Formula	Method	Remark	ΦBn [eV]	ΦBp [eV]
I-43d Y2C3(110) on I-42d CuInSe2(110)	r2SCAN+rVV10 with HSE06 band edges	this method failed a lab check: a barrier's change between two metals on one substrate	-0.33	1.07